Hf4PdCu [P4/mmm] / DFT (r2SCAN) / phonon contribution to the basal-plane electrical resistivity at 300 K: 26.48 uOhm cm / c-axis ρe-ph at 300 K: 54.51 uOhm cm / λ: 0.505 / mean free path le of conduction electrons at 300 K: 7.608 nm
Nb4Ti [R-3m, No. 166] / DFT (PBEsol) / average volume per atom: 17.3 A^3/atom
Al4Mo [I4/m, No. 87] / DFT (r2SCAN) / a-axis lattice constant: 6.556 Å / unit-cell edge length c: 3.508 Å / crystal density: 4.491 g/cm^3 / average nearest-neighbor distance ⟨dNN⟩: 2.662 Å [lab value: Al4Mo (Cm): density = 4.287 g/cm³ (X-ray)]
B2 PdCu [Pm-3m] / SCAN+rVV10 / density of states within about 0.4 eV of the Fermi energy: 1.054 states/eV per atom
GeSc2Se4 [R3m] / r²SCAN+rVV10 / theoretical direct band gap: 0.910 eV
ordered Sn0.5Ge0.5C [Cmmm, No. 65] / BLYP / average volume per atom: 15.8 A^3/atom
SnTiHf2C4 [P3m1, No. 156] / DFT (PBEsol) / lowest q = 0 optical phonon frequency ν_opt (minus sign if imaginary): 66.00 cm⁻¹
As2SeSCl2 [Pm, No. 6] / rVV10 / average volume per atom: 24.4 A^3/atom